DFT (r2SCAN) run on SrPtWO₆ (space group P312) finished: average second-order on-site IFC of Sr atoms = 94 N/m, average second-order on-site IFC of Pt atoms = 648 N/m, average second-order on-site IFC of W atoms = 547 N/m, average second-order on-site IFC of O atoms = 232 N/m
DFT (r2SCAN) run on half-Heusler ThPtSn finished: average second-order on-site IFC of Th atoms = 177 N/m, average second-order on-site IFC of Pt atoms = 88 N/m, average second-order on-site IFC of Sn atoms = 110 N/m
r²SCAN+U run on CrVO4-type FePO₄ finished: average second-order on-site IFC of Fe atoms = 242 N/m, average second-order on-site IFC of P atoms = 965 N/m, average second-order on-site IFC of O atoms = 344 N/m
DFT (r2SCAN) run on BaY2O4 (space group Pnma) finished: average second-order on-site IFC of Ba atoms = 121 N/m, average second-order on-site IFC of Y atoms = 226 N/m, average second-order on-site IFC of O atoms = 132 N/m
DFT (r2SCAN) run on YMg₂Cr₃S₈ (space group R-3m) finished: average second-order on-site IFC of Y atoms = 164 N/m, average second-order on-site IFC of Mg atoms = 103 N/m, average second-order on-site IFC of Cr atoms = 172 N/m, average second-order on-site IFC of S atoms = 137 N/m
DFT (r2SCAN) run on ZnZrF₆ (space group R-3) finished: average second-order on-site IFC of Zn atoms = 176 N/m, average second-order on-site IFC of Zr atoms = 470 N/m, average second-order on-site IFC of F atoms = 122 N/m
DFT (r2SCAN) run on BaLaBS₄ (space group P2₁/m) finished: average second-order on-site IFC of Ba atoms = 60 N/m, average second-order on-site IFC of La atoms = 120 N/m, average second-order on-site IFC of B atoms = 206 N/m, average second-order on-site IFC of S atoms = 126 N/m
DFT (r2SCAN) run on MgPdF6 (space group P-31c) finished: average second-order on-site IFC of Mg atoms = 161 N/m, average second-order on-site IFC of Pd atoms = 786 N/m, average second-order on-site IFC of F atoms = 161 N/m
r²SCAN+rVV10 run on Sr₃GaP₃ (space group Cmce) finished: average second-order on-site IFC of Sr atoms = 73 N/m, average second-order on-site IFC of Ga atoms = 152 N/m, average second-order on-site IFC of P atoms = 101 N/m
DFT (r2SCAN) run on Ag₆HfF₁₂ (space group R-3) finished: average second-order on-site IFC of Ag atoms = 92 N/m, average second-order on-site IFC of Hf atoms = 437 N/m, average second-order on-site IFC of F atoms = 76 N/m
DFT (r2SCAN) run on InTaO4 (space group C2/m) finished: average second-order on-site IFC of In atoms = 285 N/m, average second-order on-site IFC of Ta atoms = 592 N/m, average second-order on-site IFC of O atoms = 242 N/m
DFT (r2SCAN) run on perovskite LaInO₃ finished: average second-order on-site IFC of La atoms = 179 N/m, average second-order on-site IFC of In atoms = 274 N/m, average second-order on-site IFC of O atoms = 147 N/m
DFT (r2SCAN) run on MnInCrS₄ (space group Imma) finished: average second-order on-site IFC of Mn atoms = 104 N/m, average second-order on-site IFC of In atoms = 137 N/m, average second-order on-site IFC of Cr atoms = 173 N/m, average second-order on-site IFC of S atoms = 131 N/m
r²SCAN+U run on szomolnokite (FeSO4·H2O) (space group C2/c) finished: average second-order on-site IFC of Fe atoms = 167 N/m, average second-order on-site IFC of H atoms = 259 N/m, average second-order on-site IFC of S atoms = 1231 N/m, average second-order on-site IFC of O atoms = 406 N/m
DFT (r2SCAN) run on L10 MnGa finished: average second-order on-site IFC of Mn atoms = 111 N/m, average second-order on-site IFC of Ga atoms = 110 N/m
DFT (r2SCAN) run on K₂Pu₂O₇ (space group C2/c) finished: average second-order on-site IFC of K atoms = 39 N/m, average second-order on-site IFC of Pu atoms = 669 N/m, average second-order on-site IFC of O atoms = 153 N/m